GGA-PBEsol predicts that rock-salt CaO with 1 Ba for Ca in 16 formula units (stress-free, space group Im-3m, pseudocubic axes a ≤ b ≤ c) (remark: the same calculation in PBEsol on the r2SCAN+rVV10 structure missed its lab check) has an ε$_∞$ along a of 3.91, a b-axis optical permittivity of 3.91 and an optical dielectric constant along the c axis of 3.91.
DFT-LDA predicts that defective SrHfO$_3$ in the perovskite structure with 1 O vacancy and 2 Sr-site Na per 8 f.u. (lowest arrangement found, stress-free, space group Pm, pseudocubic axes a ≤ b ≤ c) (remark: the same calculation in PBEsol on the r2SCAN+rVV10 structure missed its lab check) has an ε$_∞$ along a of 4.33, a b-axis optical permittivity of 4.33 and an optical dielectric constant along the c axis of 4.26.
GGA-PBEsol predicts that rock-salt MgO with 8 Zn for Mg in 16 formula units (one quasi-random cell, stress-free, space group P1, pseudocubic axes a ≤ b ≤ c) (remark: the same calculation in PBEsol on the r2SCAN+rVV10 structure missed its lab check) has an ε$_∞$ along a of 4.15, a b-axis optical permittivity of 4.14 and an optical dielectric constant along the c axis of 4.14.
GGA-PBEsol predicts that gadolinium- and tantalum-doped TiO$_2$ anatase (1 Gd and 1 Ta in place of titanium in 16 formula units) (lowest arrangement found, stress-free, space group P1, the ideal anatase cell's axes a ≤ b) (remark: the same calculation in PBEsol on the r2SCAN+rVV10 structure missed its lab check) has an ε$_∞$ along a of 6.36, a b-axis optical permittivity of 6.39 and an optical dielectric constant along the c axis of 5.85.